Computed values

- rhombohedral caesium dichloroiodide in R-3m: RPA@r2SCAN alloy formation enthalpy from the R-3m parent compounds CsCl3 and CsI3 -202.8 meV atom⁻¹